Task: estimate the RPBE result for F at the (10-12)[1-210] symmetric tilt grain boundary in hcp Ru (1.46 solute atoms per nm²) (remark: the same calculation in r2SCAN missed its lab check).
Answer: minimum segregation energy over all sites, relative to the most stable bulk Ru site (negative if bound) -1.03 eV